Task: estimate the DFT (r2SCAN) result for HfNbO4 (Cmmm).
Answer: cohesive energy including spin-orbit coupling 7.15 eV atom⁻¹